{"compound": "LiBi", "space_group": "P63/mmc, No. 194", "method": "DFT (r2SCAN)", "remark": "doubtful", "D(E) averaged from about 0.2 eV below to about 0.2 eV above EF [states/eV per atom]": 0.361}
{"compound": "KTlMnSnI6", "space_group": "R3, No. 146", "method": "DFT (LDA)", "formation energy [eV/atom]": -1.12}
{"compound": "Ag2GeSTe2", "space_group": "Cmc21", "system": "+1.6% uniaxial strain along [100], other dimensions held", "method": "PET-OMAD-S+D3(BJ) (machine-learned potential)", "strain energy per atom [meV per atom]": 1.011, "σ (uniaxial, tension positive) [GPa]": 0.728}
{"compound": "Pb4HgS4Te", "space_group": "I4/m, No. 87", "method": "MACE-MPA-0 (machine-learned potential)", "remark": "without LO-TO splitting", "top zone-centre optical mode [cm⁻¹]": 200}
{"compound": "Cu2CrSe4", "space_group": "Fmm2", "method": "PBEsol+DMFT", "long-time d-shell moment in the paramagnet (maximum over sites) [Bohr magnetons]": 0.118, "maximum instantaneous local moment of a d shell [Bohr magnetons]": 1.931, "quasiparticle mass renormalization": 1.096}
{"compound": "InAl2B5N8", "space_group": "P3m1, No. 156", "method": "r2SCAN+D3(BJ)", "D(E) averaged from about 0.4 eV below to about 0.4 eV above EF [states/eV per atom]": 0.187}
{"compound": "Sr2AgBi", "space_group": "P4/mmm, No. 123", "system": "starting from P4/mmm structure 2", "method": "DFT (r2SCAN)", "D(E) averaged from about 0.2 eV below to about 0.2 eV above EF [states/eV per atom]": 0.294, "average band velocity magnitude at EF [10⁵ m/s]": 5.424, "energy relative to the P4/mmm (form 1) phase [meV per atom]": -66.15}
{"compound": "PbSnS2", "space_group": "Amm2, No. 38", "system": "(001) biaxial strain, ε = -0.5%", "method": "rVV10", "harmonic mean of the directional hole effective masses [m_0]": 0.224, "strain energy per atom [meV per atom]": 0.493, "average in-plane normal stress (+ tensile, − compressive) [GPa]": -0.611}
{"compound": "MoAg", "space_group": "Pm-3m, No. 221", "method": "DFT (LDA)", "calculated energy band gap [eV]": 0.00}
{"compound": "MoWCr10", "space_group": "P-1, No. 2", "method": "HISS", "average volume per atom [Å³ per atom]": 11.9}
{"compound": "La2FeAlO6", "space_group": "P4/mmm, No. 123", "method": "HISS", "largest local magnetic moment (spin contribution) [Bohr magnetons]": 4.189}
{"compound": "chalcopyrite copper gallium telluride", "space_group": "I-42d, No. 122", "system": "+3% strain along the [100] axis, no transverse cell relaxation", "method": "hybrid DFT (HSE06)", "⟨dNN⟩ [angstrom]": 2.636, "smallest first-neighbour distance of tellurium [angstrom]": 2.626, "maximum distance from Te to its first-shell neighbors [angstrom]": 2.665}